Formula	Symmetry	Case	Method	Remark	VBM depth below vacuum [eV]
InGaSeS	-	2D sheet	GGA-PBEsol	doubtful	6.27
Mn₂PAsS₆	-	2D sheet	GGA-PBE	doubtful	4.81
MgSiO₃	-	film, in (100) orientation,, about 10 Å thick (on the ordered crystal's own axes), with Ti for the outermost Si	vdW-DF2	-	7.03
magnesium cadmium zinc oxide (MgCdZn₂O₄)	Amm2	(010) surface, 8.0 Å film	r²SCAN0+D4	-	6.14
ScZnInO4	R3m	(11-20) surface, 5.2 Å film	GGA-PBE	-	5.38
SnPbS2	-	(110) film, about 12 Å thick ({100} on the underlying cubic axes)	HSE06@PBE	-	4.48
rhombohedral LaAlO3	R-3c	(11-20) surface, 10.7 Å film	PBE+D3	-	6.17
CdSiNSb	P3m1	(11-20) surface, 7.8 Å film	HSE	-	5.24